DFT results

Within GW (G₀W₀@LDA), β-CuCl is found to have a calculated min. direct gap of 1.543 eV. When CuCl (F-43m) is measured, the band gap is 3.4 eV. Within HSE06@PBE, Al1 As4 Ga2 In1 (Cm) (on the lattice of InGa2AlP4) is found to have a calculated min. direct gap of 1.802 eV. A 2D form of S1 Se1 W1 was studied in HSEsol, where its calculated min. direct gap equals 2.217 eV. tetragonal ZrOS was studied in GW (G₀W₀@PBE), where its calculated min. direct gap equals 1.699 eV.